We ran r2SCAN on a Ca₂RaSb₂(10-11) slab [P-3m1, No. 164] (d_slab = 11.9 Å) and found that its ionization potential (IP) is 3.53 eV.

When the (10-10) surface of CdSn3Se4 [R-3m] (4.8 Å film) is calculated with PBEsol (remark: doubtful: the cells may differ in a second way, such as a distortion that only some of them made, so their differences needn't come from the stated change), the ionization potential (IP) is 4.58 eV.